r2SCAN predicts that MgBeSe2 (Cm) has a Se rms displacement from equilibrium along a, ⟨u_a²⟩^(1/2), at 298 K of 0.095 Å, a b-axis RMS displacement of Se at 298 K of 0.097 Å and an rms vibrational amplitude of selenium in the c direction at 298 K of 0.092 Å.

r2SCAN gives CeAuCd (P-62m, hexagonal) a hyperbolic spectral bandwidth Δ(ħω) of 0.00 eV.